{"formula": "Au_3 cluster adsorbed on the α-cristobalite SiO₂(101) surface at a coverage of 4.9 single silanols/nm²", "case": "lowest-energy structure found, unreacted with the surface", "xc": "r²SCAN+rVV10", "remark": "this method missed its lab check", "cluster binding energy per atom vs. separated adatoms on the surface (positive = bound) [eV]": 1.29, "E/atom above the bulk metal [eV]": 1.99, "average binding energy per atom of the supported cluster, free-atom reference (positive = bound) [eV]": 1.83}
{"formula": "a 6-atom Co cluster on bare TiN(111), ending in Ti", "case": "lowest form found, unreacted with the surface", "xc": "RPBE", "remark": "the same calculation in r2SCAN+rVV10 missed its lab check; the slab's magnetism may be an artefact", "cluster binding energy per atom vs. separated adatoms on the surface (positive = bound) [eV]": 0.26, "adatom detachment energy (one atom, final state an isolated adatom) [eV]": 0.56, "E/atom above the bulk metal [eV]": 0.13, "average binding energy per atom of the supported cluster, free-atom reference (positive = bound) [eV]": 4.23, "E_frag (4 + 2 atoms, fragments adsorbed) [eV]": 0.95, "E_frag (3 + 3 atoms, fragments adsorbed) [eV]": 0.97}
{"formula": "W2/(NH₂ + H)/Si(100)-(2×1) (one pair on each dimer, all NH₂ on the same side of the row)", "case": "best structure found, including reacted configurations", "xc": "r²SCAN+rVV10", "remark": "this method missed its lab check; an atom lies within the surface; may include a change of the surface itself; includes the cost of raising sunken adatoms to the surface; it reacts with the surface, and a lower structure may well be missing", "cluster binding energy per atom vs. separated adatoms on the surface (positive = bound) [eV]": 0.84}